Simulation summary

formula  symmetry  case  method  remark  result
In-Ga-O in the amorphous phase (In:Ga at. ratio 1:2)  -  O atom (bonded to 1 In and 2 Ga; to 1 In and 3 Ga without the defect; 2.80 Å from the defect) at an O vacancy with one H 3.6 Å away (charge -1; as H on metal; the missing O was bonded to 1 In and 2 Ga; the metals nearest to the vacant site are In at 1.5 Å, Ga at 1.7 Å, In at 2.5 Å, Ga at 3.0 Å and Ga at 3.3 Å)  DFT (r2SCAN)  such values missed their lab check; a learned potential made the glass; metals trap two of the electrons, and in HSE06 such forms are almost never as stable as charge +1  ¹⁷O QCC (C_Q) 3.97 MHz; EFG asymmetry parameter η 0.29
Langmuir–Hinshelwood step N2H4* + Cl* → NH2NH* + HCl* on the (0001) surface of Ru precovered with 5.9 Cl per nm²  -  A = 1.02 nm²  optB88-vdW//rev-vdW-DF2  the same calculation in rev-vdW-DF2 missed its lab check on clean surfaces' barriers  reaction barrier referenced to the separately adsorbed reactants 1.85 eV; ETS − E(separately adsorbed products) 0.85 eV
3C-SiC  F-43m, No. 216  defect pair of a N-for-C substitution and a vacancy on the C sublattice, 3C polytype, charge -1, Cs symmetry, atom: the defect's N, with 3 Si as neighbours  RPBE at r2SCAN's lattice  -  highest single-atom vibrational wavenumber with all other atoms frozen 696 cm⁻¹
AlOs  Pm-3m, No. 221  Cu-for-Os substitution, chemical-potential range limited by precipitation of the pure elements or by vacancies forming spontaneously, without other compounds as competing phases  RPBE on r2SCAN geometries  not checked against measurements  solution energy of Cu under Os-rich conditions, relative to bulk Cu 0.08 eV; solution energy of Cu under Al-rich conditions, relative to bulk Cu -0.65 eV
N diffusion along the Σ3 (112)[1-10] symmetric tilt grain boundary in fcc Cu  -  -  DFT (r2SCAN)  this method missed its lab check  activation energy for diffusion along [1-10] (including any defect formation energy) 0.34 eV; activation energy in the easiest direction minus the bulk value -0.74 eV; minimum Qgb plus segregation energy, relative to lattice diffusion -1.12 eV
wet-chemical oxidation of silicon by an aqueous HF/H2O2 mixture as modeled at the Si-Si bond of the SiH2(OH)-SiH3 cluster  -  3 more explicit waters, c(etchant) = 1 mol/L, etchant preassembled, oxidation in multiple steps  LC-ωPBE-D3(BJ)/SMD//B3LYP-D4  this method missed its lab check  ΔG of the reactant complex vs. separated reactants (25 °C) 16.4 kJ/mol; ΔG(separated reactants → TS1) for Si-O formation with 5 H transfers at 25 °C 58.1 kJ/mol; free energy of the adduct intermediate relative to the isolated reactants at 25 °C 39.4 kJ/mol; relative Gibbs energy of TS2 at 25 °C (forming Si–O, breaking Si–Si and O–O, 2 H transfers, separated reactants = 0) 117.9 kJ/mol; Gibbs free energy of the product complex relative to the separated reactants at 25 °C -509.6 kJ/mol
CH3N(ads) on the mixed Sc–Si termination of ScSi(010) (unit cell edges c < a < b)  -  -  rev-vdW-DF2  -  shortest C-Sc distance (adsorbate C, surface Sc) 2.67 angstrom; shortest H-Sc distance (adsorbate H, surface Sc) 2.28 angstrom; shortest N-Si distance (adsorbate N, surface Si) 1.91 angstrom; shortest N-Sc distance (adsorbate N, surface Sc) 2.13 angstrom; maximum C-H bond length within the adsorbate 1.14 angstrom; d(C–N) in the adsorbate 1.44 angstrom
(Zn, Ta) co-doped TiO2 in the α-PbO2 structure (2 Zn and 4 Ta on Ti sites per 12 f.u.)  -  minimum-energy configuration among those examined, at zero applied stress  DFT-PBEsol  the same calculation in r2SCAN+rVV10 missed its lab check; these methods wrongly put other TiO2 phases below rutile; the α-PbO2-type cell's phonons weren't tested  ΔE vs. rutile -14.4 meV per formula unit